First-principles data

Task: estimate the HISS result for $\mathrm{Cu_{Hf}}$ in monoclinic HfO$_{2}$ (net spin moment: 1 μB for charge 0, 2 μB for charge -1, metastable defect configuration for charge 0) (remark: the same atoms are lower as another defect; may be a broken-symmetry spin state; the spin is unsure; the host also self-traps holes; such barriers missed their lab check, and real ones can be far lower).
Answer: hole capture barrier E$_{b}$ (classical, CCD, initial charge state q = -1) 0.00 eV and Marcus activation energy for hole capture by the defect in charge state -1 0.00 eV

Q: What does HISS give for $\mathrm{Ir_{i}}$ in β-Si$_{3}$N$_{4}$ (overall spin moment 1 μB when the defect charge is 0, 0 μB when it is -1) (remark: the carrier changes its orbital on the way; from an extrapolated curve; such barriers missed their lab check, and real ones can be far lower)?
A: The hole capture barrier E$_{b}$ (classical, CCD, initial charge state q = -1) is 1.40 eV.

Q: What does HSE give for $\mathrm{Rh_{i}}$ in gallium nitride (GaN) (overall spin moment 0 μB when the defect charge is +3, 1 μB when it is +2) (remark: from an extrapolated curve; such barriers missed their lab check, and real ones can be far lower)?
A: The electron capture barrier E$_{b}$ (classical, CCD, initial charge state q = +3) is 0.89 eV.

Q: What does HISS give for the $\mathrm{Au_{Si}}$-$\mathrm{Te_{Si}}$ complex in Si (overall spin moment 1 μB when the defect charge is 0, 0 μB when it is -1) (remark: such barriers missed their lab check, and real ones can be far lower)?
A: The electron capture barrier E$_{b}$ (classical, CCD, initial charge state q = 0) is 0.05 eV, the Marcus barrier for conduction-band electron capture by the 0 charge state is 0.03 eV and the Marcus activation energy for hole capture by the defect in charge state -1 is 1.45 eV.

Q: What does HISS give for Re on Si's site in α-quartz SiO2 in P3221 (net spin 1 μB at charge +2 and 2 μB at charge +1) (remark: from an extrapolated curve; such barriers missed their lab check, and real ones can be far lower)?
A: The hole capture barrier E$_{b}$ (classical, CCD, initial charge state q = +1) is 0.08 eV.